Calculated properties

Compound	Case	Functional	Remark	¹⁷O C_Q [MHz]
amorphous InGaZnO_x (In/Ga/Zn molar ratio 3/2/1)	O atom (bonded to 2 In, 1 Ga and 1 Zn; 3.15 Å from the defect) at an O vacancy holding one H (charge +1; as H on metal; the missing O was bonded to 2 In and 1 Ga; nearest metals Ga at 1.8 Å, In at 2.2 Å, In at 2.3 Å, In at 3.6 Å and Ga at 3.7 Å)	LAK on r²SCAN geometries	such values missed their lab check; a learned potential made the glass	2.94
a-In2O3	O atom (bonded to 3 In; 3.21 Å from the defect) at an O vacancy holding one H (charge +1; as H on metal; the missing O was bonded to 4 In; nearest metals In at 2.1 Å, In at 2.1 Å, In at 2.4 Å, In at 2.5 Å and In at 3.5 Å)	HSE06 on r²SCAN geometries	such values missed their lab check; a learned potential made the glass	6.12